{"compound": "alpha-cristobalite SiO2 (101) surface carrying 4.9 × 10¹⁴ single silanols/cm²", "system": "band of the Si-O stretch of OH bonded to Hf and Si (one mode per cell) at the reacting site before the step O-HfCl3* + H2O2 → O-HfCl2(OOH)* + HCl (earlier: HfCl4 binds at O-H and loses Cl as HCl), A_cell = 1.6 nm²", "method": "rev-vdW-DF2", "mean bond distance of the stretching bonds [Å]": 1.688}
{"compound": "Hf diffusion along the coincidence interface of Ru(0001) with Ti-terminated TiN(111)", "system": "matched at 16:13 surface cells, rotated by 13.9°, TiN strained by 0.3% and 0.3%", "method": "DFT-PBEsol", "remark": "the same calculation in r2SCAN missed its lab check; an idealized interface", "substitutional Hf energy relative to the most stable Hf site there [eV]": 0.00, "excess energy of the Hf_Ru–V_Ru defect complex over the most favorable Hf state there [eV]": 1.49}
{"compound": "In-Ga-Zn oxide (amorphous, 4:1:1 metal atomic ratio)", "system": "H on metal at an O vacancy holding one H (charge +1)", "method": "HSE06 on r2SCAN geometries", "remark": "such values missed their lab check, which had only other elements; a learned potential made the glass; some sites include a lasting rearrangement of the glass", "mean magnitude of the ²H quadrupolar coupling constant C_Q over 21 sites [MHz]": 0.044, "lower end of the range of ²H C_Q magnitudes at 21 sites [MHz]": 0.016, "maximum magnitude of the ²H quadrupolar coupling constant C_Q over 21 sites [MHz]": 0.080, "1σ variation over 21 sites in the unsigned ²H NMR quadrupolar coupling C_Q [MHz]": 0.018, "mean magnitude of the nuclear quadrupole coupling constant C_Q of ²H over the 11 sites bonded to 2 In [MHz]": 0.044, "mean ²H abs(C_Q), 3 sites bonded to 1 In and 1 Ga [MHz]": 0.061}
{"compound": "SiHCl3* → SiCl3* + H* step on Si-terminated CoSi2(111) at a CH2CHCH2 precoverage of 6.3 nm⁻²", "system": "lateral cell area: 1.12 nm²", "method": "harmonic transition-state theory on RPBE//rev-vdW-DF2", "remark": "the barrier may be too high, as the path starts above the reactants' lowest state; the surface itself rearranges; the layer rearranges into a higher form than its reference, and a lower one may exist; the search may have missed a lower arrangement of the layer; the barrier may be too low, as DFT didn't follow the whole path; may be too fast, as any rise to the separated fragments isn't counted", "log₁₀ of the reaction probability per gas-surface collision at 300 °C, without blocking by the layer": -30.3}
{"compound": "HCO on Mo(321) with 3.0 preadsorbed (CH3)3CN per nm²", "system": "lateral cell area: 1.67 nm²", "method": "rev-vdW-DF2", "remark": "the layer has a lower arrangement that the search missed; the search may have missed a lower arrangement of the layer", "adsorbate net charge from Bader charge analysis [e]": -1.24, "work function shift upon adsorption [eV]": 0.02, "upper end of the adsorbate's harmonic vibrational spectrum [1/cm]": 2360}
{"compound": "interstitial N at the Σ5 (210)[001] symmetric tilt grain boundary in fcc Cu", "system": "N at one atom per 0.14 nm² of GB, loading along the GB normal at 0 K, no Poisson relaxation, 30-site bicrystal cell, narrowest dimension 3.6 Å, GB separation 12 Å, strain from clean bicrystal length L0, σ > 0 in tension", "method": "DFT (r2SCAN)", "remark": "not fully relaxed; a rearranged structure's, as it has already given way in part", "normal stress σ at a strain of 27% [GPa]": 11.9, "normal stress σ at a strain of 36% [GPa]": 11.2}
{"compound": "polar orthorhombic (Pca21) Hf0.5Zr0.5O2 with Y on 12.5% of the cation sites and compensating vacancies on 3.12% of the O sites", "system": "biaxially strained (0%) (001) film, single Hf14Zr14Y4O62 SQS, coherent polarization reversal, O-crossing path through Pbcm (cation planes traversed)", "method": "DFT (r2SCAN)", "remark": "not checked against measurements", "barrier height for polarization switching [meV per formula unit]": 176.6, "reaction energy of polarization switching, E_final − E_initial, without dopant rearrangement [meV per formula unit]": 22.9, "c-axis spontaneous polarization, half the polarization change on switching [μC/cm2]": 70.7}
{"compound": "Pca21-phase HfO2 with magnesium on 3.12% of its cation sites, 1.56% of its O sites vacant to compensate and a further 1.56% vacant without compensation", "system": "0 GPa, Hf31MgO62 quasirandom supercell, single configuration", "method": "DFT-PBEsol", "remark": "not checked against measurements", "Hill average of the bulk modulus, KH [GPa]": 211, "shear modulus (Voigt–Reuss–Hill average) [GPa]": 104}
{"compound": "gaseous Rh(OOH)Cl2", "method": "ωB97M-V//ωB97X-D3(BJ)", "remark": "a ground state's spin is unsure", "spin multiplicity of the ground state": 1}
{"compound": "H3PO4 cleavage of the Si-O bond of Si(OH)3-OSi(CH3)3, a cluster model of a silylated oxide or low-k film, in water", "system": "explicit solvation by 3 further H2O, 1 mol dm⁻³ etchant, by an associative mechanism", "method": "LC-ωPBE-D3(BJ)/SMD//B3LYP-D4", "remark": "this method missed its lab check; the change with temperature is unreliable", "common logarithm of the transition-state theory (TST) rate per bond per second in 1 molar etchant at 80 °C": 0.1, "common logarithm of the transition-state theory (TST) rate per bond per second in 1 molar etchant at 160 °C": 0.3}
{"compound": "InAs(001)-β2(2×4), clean", "system": "reaction SiH4(g) → SiH3* + H* (dissociative adsorption; SiH3 goes to the As atom and H to the In atom) at a threefold atom at the trench's edge and the dimer atom that it bears (bare In and bare As), lateral cell area of 2.96 nm²", "method": "r2SCAN+rVV10", "remark": "not checked against measurements", "ΔE_ads before reaction (negative if bound) [eV]": -0.36, "overall reaction energy, from the separated reactants to the product [eV]": -0.44}
{"compound": "amorphous Al2O3 with 7.2 OH per nm²", "system": "C atom (in C2H6Al; bonded to 3 H and Al; one of 2 alike) of the adsorbed product of the step O-H* + AlMe3 → O-AlMe2* + CH4, coverage 0.90 per nm²", "method": "PBEsol ΔSCF on r2SCAN+rVV10 geometries", "remark": "its lab check passed, but had no case like this; one small patch, and a learned potential made the glass; the surface is metastable, as it has a lower form; the product may have lower forms", "EB(C 1s) (adsorbate-free surface E_vac = 0, calibrated to one experimental line) [eV]": 288.68}
{"compound": "AlP (space group F-43m) doped with 7.6×10²⁰ cm⁻³ Cd occupying 3.12% of the Al sublattice", "system": "neutral dopants arranged periodically, fixed undoped r2SCAN cell, without spin-orbit interaction", "method": "TASK on r2SCAN geometries", "remark": "not checked against measurements", "doping-induced shift of the lowest sublevel of the split valence band edge [eV]": -0.367, "spectral weight (SW) of the lowest of the levels split from the top of the valence band [%]": 22, "ΔE on doping of the 2nd-lowest split VBM level [eV]": 0.177, "spectral weight of the second-lowest sublevel of the split valence band edge [%]": 75}
{"compound": "Sn-for-Ti substitution at the (131) twin interface in TiSi2 with the C54 structure", "system": "in place of one titanium atom 1.0 Å off the boundary plane, one impurity atom per 0.73 nm², indexed with a < b < c", "method": "DFT (r2SCAN)", "remark": "not checked against measurements", "E_seg relative to a substitutional site in bulk TiSi2 (negative if bound) [eV]": -0.48}
{"compound": "Ir(111) slab with a p(2×2) array of O adatoms in threefold fcc positions (¼ monolayer)", "system": "Cl atom (bonded to Mo, and to Ir of the surface; Cl-Mo 2.64 Å, Cl-surface Ir 2.43 Å) of intact adsorbed MoOCl4, areal coverage of 0.98 per square nanometer", "method": "RPBE ΔSCF on r2SCAN+rVV10 geometries", "remark": "not checked against measurements; at best metastable, as a reacted form is lower", "BE(Cl 2p3/2) + Φ(adsorbate-free surface) − BE(Cl 2p3/2, Cl bonded to Mo in MoOCl4 gas) [eV]": -2.31}
{"compound": "ruthenium monoaluminide (RuAl)", "space_group": "Pm-3m", "system": "interstitial O paired with Cu substituting for Ru, CsCl prototype, 108-site cell, d = 2.31 Å, non-overlapping host neighbour shells, O neighbours: 2 Al + 1 Ru", "method": "DFT (r2SCAN)", "relaxation volume change ΔV_rel on pairing [Å^3]": 0.7, "maximum host-atom displacement [Å]": 0.30, "Bader charge on Cu [e]": -0.50, "minimum Cu-Al distance [Å]": 2.54, "offset Δr(Cu) from the lattice site [Å]": 0.18, "Bader charge on O [e]": -1.45}
{"compound": "gas-phase HBr activation by Ru(C6H6) through oxidative addition to yield RuH(C6H6)Br", "method": "r2SCAN-D4//ωB97X-D3(BJ) (ωB97X-V for some structures)", "remark": "the same calculation in ωB97M-V missed its lab check on activation energies; spin-contaminated", "singlet TS enthalpy relative to isolated reactants (T = 298 K) [kJ mol⁻¹]": -29.0}
{"compound": "wurtzite aluminium nitride", "system": "defect pair of a titanium-for-aluminum substitution and a hafnium-for-aluminum substitution (Ti_{Al}–Hf_{Al}), charge +1, spin 1/2, about Cs symmetry, nucleus: Al with 4 N at 1.87 to 1.91 Å, 2.96 Å from the atom with the most spin, mean of 2 alike", "method": "hybrid DFT (HSE06)", "²⁷Al CQ [MHz]": 3.61, "EFG asymmetry parameter η": 0.83, "integrated spin magnetization in the atom's Voronoi volume [electrons]": 0.003}
{"compound": "hexagonal gallium mononitride", "system": "defect pair of a sulfur-for-nitrogen substitution and an iron-for-gallium substitution (S_{N}–Fe_{Ga}), lowest-energy configuration for each charge state", "method": "DD-r2SCAN", "remark": "not checked against measurements", "lowest eigenvalue of the elastic dipole tensor in charge state +1, with the Fermi level at the VBM (positive for lattice expansion) [eV]": 13.6, "intermediate principal double-force moment of the defect (elastic dipole, positive = expansive), charge +1, Fermi level at the top of the valence band [eV]": 19.1, "elastic dipole tensor, max. principal value (q = +1, EF at VBM, > 0 for expansion) [eV]": 19.1}
{"compound": "reactant complex of the gas-phase ligand exchange TaCp(CO)4 + AlCl3 → TaCl(CO)4 + AlCpCl2", "system": "singlet spin state", "method": "ωB97X-D3(BJ)", "d(Al–C) for the bond formed by the reaction [Å]": 4.20, "Mayer bond order (MBO) of the Al–C bond created during the reaction": 0.00}
{"compound": "gaseous MnCp(CO)2(CNMe)⁺", "system": "doublet, cation of: dicarbonyl(cyclopentadienyl)(methyl isocyanide)manganese", "method": "ωB97X-D3(BJ)", "shortest Mn–C bond length (central atom to ligand) [Å]": 1.878, "center-to-ligand d_max(Mn–C) [Å]": 2.161, "smallest C–Mn–C bond angle [°]": 87, "largest ∠C–Mn–C [°]": 94, "minimum carbon–manganese–cyclopentadienyl angle [°]": 123, "maximum C–Mn–Cp angle [°]": 126}
{"compound": "As substituting for Si at the Σ9 (221)[1-10] symmetric tilt grain boundary in diamond-cubic Si", "system": "charge state +1, single solute atom in a 1.33 nm² boundary cell", "method": "hybrid DFT (HSE06)", "remark": "not checked against measurements; no finite-size charge correction", "solute binding energy at the most stable site relative to a substitutional site in bulk Si, negative if bound [eV]": -0.14}
{"compound": "gaseous ScH(iPr)2⁻", "system": "doublet, rearranged, anion of: hydridodiisopropylscandium", "method": "ωB97X-D3(BJ)", "minimum Sc-H distance [Å]": 1.919, "minimum Sc-C distance [Å]": 2.242}
{"compound": "zinc-blende ZnS", "space_group": "F-43m", "system": "antimony-for-zinc substitution (Sb_{Zn}), Δμi = 0 for all elements, relative to the elemental phases", "method": "hybrid DFT (HSE06)", "remark": "not checked against measurements", "energy of formation for net charge -1 with the electron chemical potential at the VBM [eV]": 7.09}
{"compound": "amorphous InGaZnO4 surface carrying 6.9 × 10¹⁴ OH/cm²", "system": "band of the antisymmetric Si-Cl stretch of Cl bonded to Si (3 modes per cell) at the reacting site before the step O-H* + O-Si(SiCl3)Cl2* → (O)2Si(SiCl3)Cl* + HCl (earlier: Si2Cl6 binds at O-H and loses Cl as HCl; SiCl3 = trichlorosilyl), A_cell = 1.2 nm²", "method": "rev-vdW-DF2", "remark": "one small patch, and a learned potential made the glass", "mean bond distance of the stretching bonds [Å]": 2.064}
{"compound": "ZrB2", "space_group": "P6/mmm", "system": "Cl migration by the interstitial mechanism, at the highest saddle for diffusion in three dimensions, Cl next to 2 B", "method": "DFT (r2SCAN)", "lower vibrational energy ħω of Cl perpendicular to the migration path (host atoms fixed) [meV]": 66, "higher Cl vibrational frequency ħω normal to the jump path in a rigid host lattice [meV]": 70}
{"compound": "RuO4/θ-TaN(0001) with a full monolayer of NH on the next-layer N positions", "system": "undissociated, 1.12 molecules/nm²", "method": "r2SCAN+rVV10", "remark": "an idealized termination; a bond of the surface opens", "Q_Bader(adsorbate), net [e]": -1.78, "Δφ upon adsorption [eV]": 2.34, "absolute value of the Hirshfeld magnetic moment on the adsorbate [μB]": 0.80}
{"compound": "bixbyite diindium trioxide", "space_group": "Ia-3", "system": "defect pair of a zinc-for-indium substitution and an aluminum-for-indium substitution (Zn_{In}–Al_{In}), charge -1, on the In site with 6 O at 2.18 Å and the In site with 6 O at 2.13 to 2.23 Å, atom: Zn with 6 O at 2.06 to 2.35 Å, part of the defect", "method": "r2SCAN ΔSCF", "remark": "such values missed their lab check, which had only other elements", "Zn 2p XPS chemical shift vs. Zn on the In site (q = -1) [eV]": 0.14, "initial-state term of ΔEB(Zn 2p) (reference: Zn on the In site, defect charge -1) [eV]": 0.16, "final-state relaxation contribution to the Zn 2p BE shift (reference: Zn on the In sublattice at charge -1) [eV]": -0.02}
{"compound": "silicon vacancy close to the interface between a SiO2 overlayer and 4H-SiC(11-20)", "system": "4-fold C-coordinated site in 4H-SiC, 2.3 Å away from interface 1", "method": "hybrid DFT (HSE06)", "remark": "one site in one model; the defect moves or rebonds away from this site; its rebonding leaves an atom further out short of a bond; this method missed its lab check", "vertical (+2 → +1) level relative to the valence band maximum of 4H-SiC [eV]": 1.49, "reorganisation energy released in charge state +1 after vertical charge transition from +2 [eV]": 0.39, "vertical (+1 → +2) level relative to the valence band maximum of 4H-SiC [eV]": 0.73, "reorganisation energy released in charge state +2 after vertical charge transition from +1 [eV]": 0.38, "total mass-weighted displacement, +2/+1 [amu^½ Å]": 0.8}
{"compound": "SiCl3CH3 adsorbed on Si/Ti-terminated Ti5Si3(0001)", "method": "rev-vdW-DF2", "remark": "this method missed its lab check on binding energies; the program warned about an electronic state", "harmonic-oscillator adsorption free energy at 10 Pa, 200 °C [eV]": 0.26, "harmonic-oscillator adsorption free energy at 10 Pa, 300 °C [eV]": 0.51, "harmonic-oscillator adsorption free energy at 10 Pa, 400 °C [eV]": 0.76}
{"compound": "Mn substituting for Co at the B20 CoSi(001)/Ti-terminated TiN(111) coincidence interface", "system": "solute on the most open Co site, one per 1.15 nm², 6:15 cell match, 0° rotation, TiN strain 1.5% and -2.4%", "method": "DFT (r2SCAN)", "remark": "not checked against measurements; an idealized interface, with no sites tried inside the TiN; r2SCAN probably overstates its magnetism; the host has moments that may be an artifact; the interface was relaxed in a higher electronic state", "E_seg relative to a substitutional site in bulk CoSi (negative if bound) [eV]": -0.77}
{"compound": "monoclinic gallium sesquioxide", "system": "sulfur-for-oxygen substitution (S_{O}), O site with CN = 3, q = 0, Cs defect geometry", "method": "HSE06 at r2SCAN's lattice", "shortest S–Ga bond length at the defect [Å]": 2.181}